Simulation summary

Formula  Space group  System  measured  Method  Remark  Formation energy from the elements [eV per atom]
Ag2CuIn  P4/mmm  -  -  r²SCAN  -  0.03
Rh2Al3  Fddd  -  -  PET-OMAD-S (machine-learned potential)  -  -0.84
Au4Ag2In3  C2/m  -  -  r²SCAN  -  -0.15
hexagonal Ni₂Ge  P6̄2m  -  Ni2Ge (Pnma): formation enthalpy -111 kJ/mol  GGA-PBEsol  -  -0.36
tetragonal LaYLiAl  P4mm  -  -  GGA-PBEsol  -  -0.17
orthorhombic VHf₂TaSi₄  Pmmm  -  -  r²SCAN+rVV10  doubtful: it includes the strain energy of another functional's geometry  -0.32
monoclinic Sr₃WS₆  C2/m  -  -  GGA-PBEsol  -  -1.32
monoclinic Fe₂S₃  P2₁/m  -  -  PET-OMat-S (machine-learned potential)  -  -0.39
monoclinic RbKAgP  P2₁/m  -  -  LDA  doubtful: it includes the strain energy of another functional's geometry  -0.37
tetragonal FeIrNi₆  P4/mmm  -  -  PET-OMat-S (machine-learned potential)  -  -0.01
cubic MgSn₃C  Pm3̄m  -  -  MS-PBEl  -  0.75
rhombohedral Cr₅Al₂CN₂  R3̄m  moments aligned ferromagnetically  -  GAM  doubtful: it includes the strain energy of another functional's geometry  0.09